Calculated properties

the gas-phase dissociative ionization e⁻ + WCl5(NHMe2) → WCl4(NHMe2)⁺ + Cl + 2 e⁻ was studied in B2GP-PLYP-D3(BJ)//ωB97X-D3(BJ) (remark: not checked against measurements), where its thermochemical threshold Eth(0 K) equals 10.13 eV.
Within CCSD(T)//ωB97X-D3(BJ), the gas-phase ion-pair process e⁻ + RhF2(OH) → RhF2⁺ + OH⁻ + e⁻ (remark: not checked against measurements) is found to have a thermochemical threshold Eth(0 K) of 11.09 eV.
the gas-phase dissociative electron attachment e⁻ + BOCl → BO⁻ + Cl was studied in r2SCAN-D4//ωB97X-D3(BJ) (remark: not checked against measurements), where its thermochemical threshold Eth(0 K) equals 2.77 eV.
Within B2GP-PLYP-D3(BJ)//ωB97X-D3(BJ), the gas-phase DEA reaction RuOCl3 + e⁻ → RuCl3⁻ + O (remark: not checked against measurements) is found to have a thermochemical threshold Eth(0 K) of 0.92 eV.
the gas-phase dissociative electron attachment e⁻ + AsHMe2 → AsHMe + CH3⁻ was studied in PBE0-D3(BJ)//ωB97X-D3(BJ) (remark: not checked against measurements), where its thermochemical threshold Eth(0 K) equals 2.73 eV.
the gas-phase ion-pair formation e⁻ + SiPhF2 → SiF2⁻ + Ph⁺ + e⁻ was studied in PBE0-D3(BJ)//ωB97X-D3(BJ) (remark: not checked against measurements), where its thermochemical threshold Eth(0 K) equals 10.11 eV.
Within ωB97M-V//ωB97X-D3(BJ), the gas-phase dissociative electron attachment e⁻ + SiF4(NMe3) → SiF4⁻ + NMe3 (remark: not checked against measurements) is found to have a thermochemical threshold Eth(0 K) of 0.89 eV.
Within B2GP-PLYP-D3(BJ)//ωB97X-D3(BJ), the gas-phase reaction e + YOF → YO + F⁺ + 2e (remark: not checked against measurements) is found to have a thermochemical threshold Eth(0 K) of 23.22 eV.
the gas-phase dissociative ionization e⁻ + AlH(NiPr2) → Al(NiPr2)⁺ + H + 2 e⁻ was studied in B2GP-PLYP-D3(BJ)//ωB97X-D3(BJ) (remark: not checked against measurements), where its thermochemical threshold Eth(0 K) equals 9.09 eV.
the gas-phase dissociative electron attachment e⁻ + SiH3(OPh) → SiH2(OPh)⁻ + H was studied in B2GP-PLYP-D3(BJ)//ωB97X-D3(BJ) (remark: not checked against measurements), where its thermochemical threshold Eth(0 K) equals 2.25 eV.
the CuH-loss channel giving CuH⁻ in gas-phase DEA to (CuH)2 was studied in B2GP-PLYP-D3(BJ)//ωB97X-D3(BJ) (remark: not checked against measurements), where its thermochemical threshold Eth(0 K) equals 1.00 eV.
the gas-phase ion-pair formation e⁻ + Si(O)HBr → SiOBr⁺ + H⁻ + e⁻ was studied in PBE0-D3(BJ)//ωB97X-D3(BJ) (remark: not checked against measurements), where its thermochemical threshold Eth(0 K) equals 11.90 eV.
Within B2GP-PLYP-D3(BJ)//ωB97X-D3(BJ), the gas-phase dissociative ionization e⁻ + AlMe(nPr) → AlMe⁺ + nPr + 2 e⁻ (remark: not checked against measurements) is found to have a thermochemical threshold Eth(0 K) of 9.31 eV.
dissociative ionization of gaseous AsI by electron impact to form As⁺ + I + 2 e⁻ was studied in ωB97M-V//ωB97X-D3(BJ) (remark: not checked against measurements; an atom's spin-orbit lowering may be too small), where its thermochemical threshold Eth(0 K) equals 11.61 eV.
the gas-phase ion-pair formation e⁻ + SiHEt2 → SiHEt⁻ + C2H5⁺ + e⁻ was studied in B2GP-PLYP-D3(BJ)//ωB97X-D3(BJ) (remark: not checked against measurements), where its thermochemical threshold Eth(0 K) equals 9.91 eV.
Within PBE0-D3(BJ)//ωB97X-D3(BJ), the gas-phase dissociative ionization e⁻ + Zr(MeCp)2 → Zr(MeCp) + MeCp⁺ + 2 e⁻ (remark: not checked against measurements; a ground state's spin is unsure) is found to have a thermochemical threshold Eth(0 K) of 12.56 eV.
Within ωB97M-V//ωB97X-D3(BJ), dissociative electron capture by gaseous W(C6H6)2 to form the W(C6H6)⁻ anion and neutral C6H6 (remark: not checked against measurements; a ground state's spin is unsure) is found to have a thermochemical threshold Eth(0 K) of 3.29 eV.
Within B2GP-PLYP-D3(BJ)//ωB97X-D3(BJ), the gas-phase reaction e + GeH(OH) → OH⁺ + GeH + 2e (remark: not checked against measurements) is found to have a thermochemical threshold Eth(0 K) of 17.21 eV.
Within B2GP-PLYP-D3(BJ)//ωB97X-D3(BJ), the gas-phase dissociative ionization e⁻ + SbH2(NMe2) → SbH2 + NMe2⁺ + 2 e⁻ (remark: not checked against measurements; a ground state's spin is unsure; the ion is taken intact, though it has a lower isomer) is found to have a thermochemical threshold Eth(0 K) of 10.87 eV.
the gas-phase dissociative electron attachment e⁻ + Zr(MeCp)(OMe) → Zr(MeCp) + OCH3⁻ was studied in PBE0-D3(BJ)//ωB97X-D3(BJ) (remark: not checked against measurements; a ground state's spin is unsure), where its thermochemical threshold Eth(0 K) equals 3.57 eV.
the gas-phase dissociative ionization e⁻ + GaMe(O2CH) → GaMe⁺ + O2CH + 2 e⁻ was studied in B2GP-PLYP-D3(BJ)//ωB97X-D3(BJ) (remark: not checked against measurements), where its thermochemical threshold Eth(0 K) equals 11.10 eV.
Within PBE0-D3(BJ)//ωB97X-D3(BJ), formation of a rearranged NbH4⁺ ion via e⁻ + NbH5 → NbH4⁺ + H + 2e⁻ in the gas phase (remark: not checked against measurements) is found to have a thermochemical threshold Eth(0 K) of 9.88 eV.
Within r2SCAN-D4//ωB97X-D3(BJ), the gas-phase dissociative electron attachment e⁻ + Et2S2 → CH3CH2SS + C2H5⁻ (parent molecule: diethyl disulfide) (remark: not checked against measurements) is found to have a thermochemical threshold Eth(0 K) of 2.58 eV.
electron-impact dissociative attachment of PBr2 gas forming PBr and Br⁻ was studied in PBE0-D3(BJ)//ωB97X-D3(BJ) (remark: not checked against measurements), where its thermochemical threshold Eth(0 K) equals -0.51 eV.